Computed values

Within r2SCAN+rVV10, C20H15AuN2Sn in C2/c is found to have a volume of 11.5 Å^3/atom. BaCa3Pt in I4mm was studied in r2SCAN+rVV10, where its resistivity–mean free path product along the worst axis equals 93.0 ×10⁻¹⁶ Ω m². RhFeLaP2 in I-4m2 was studied in r2SCAN, where its volume equals 17.4 Å^3/atom. Within r2SCAN, PdRuV in Cmc21 is found to have a volume-normalised absorption cross-section of a small spherical particle in water over 400–700 nm of 8.1 μm²/μm³ and a volume-normalised absorption cross-section of a small spherical particle in water over 700–1350 nm of 2.8 μm²/μm³. Within r2SCAN+U, NiTlRb2F6 in R-3 is found to have a hole effective mass in the ab plane of 1.4 m₀. Sc6Cu5Ag in Cmmm was studied in r2SCAN, where its unscreened Drude plasma energy equals 4.91 eV, its minimum unscreened plasma energy over polarizations equals 4.85 eV, its lowest plasmon excitation energy equals 12.62 eV, its LSPR quality factor −ε′/ε″ (λ = 633 nm) equals 0.41, its fraction of incident sunlight absorbed by an opaque specimen equals 40 % and its visible light transmittance of a 10 nm film equals 54 %. RhPtGa4 in P4/mmm was studied in r2SCAN, where its unscreened Drude plasma energy equals 7.72 eV, its lowest plasmon excitation energy equals 14.92 eV, its LSPR quality factor −ε′/ε″ (λ = 633 nm) equals 2.3, its fraction of incident sunlight absorbed by an opaque specimen equals 25 %, its visible light transmittance of a 10 nm film equals 49 % and its hyperbolic bandwidth equals 0.00 eV. AlTa4P in P4/mcc was studied in r2SCAN, where its mean Bader effective charge QB of Ta equals 0.50 e, its mean Bader effective charge QB of Al equals -0.35 e and its mean Bader effective charge QB of P equals -1.64 e. Within r2SCAN, CoRh2Zn in P4/mmm is found to have an optical reflectivity R at 450 nm of 62 %, an optical reflectivity R at 550 nm of 62 %, an optical reflectivity R at 633 nm of 64 % and an optical reflectivity R at 650 nm of 65 %. Within r2SCAN, Sn8Ag2Ir in P-1 is found to have a zz component of the Ag electric-field-gradient tensor in its principal axis system of 3.80 ×10²¹ V/m² and a ηQ(Ag) of 0.34. Ir4CoFe in Cmc21 was studied in r2SCAN, where its resistivity–mean free path product along the worst axis equals 35.9 ×10⁻¹⁶ Ω m². SrCu2GaAl2 in Cmcm was studied in r2SCAN, where its average interband dielectric loss factor ε″ over the 800–2500 nm band equals 29.